First-principles data

We ran TASK on N interstitial near the SiO2/Si3N4 interface (amorphous SiO2 layer, 1.2 Å away from interface 1, bonded to 1 nitrogen when the charge is +3 and to 3 silicon when it is -3) (remark: one site in one model; shallow levels aren't counted; includes a wider rearrangement of the stack; the defect moves or rebonds away from this site; its depth differs with its charge) and found that its stable charge with the Fermi level at the VBM of amorphous Si3N4 is 1 e and its stable charge with the Fermi level at the CBM of amorphous Si3N4 is -3 e.